Simulation summary

compound, space group, system, theory, distance from H to Te (the 6th nearest Te) [Å]
ZnTe, F-43m, "H in an interstitial position (H(i)), in the q = -1 charge state", HSE06, 3.17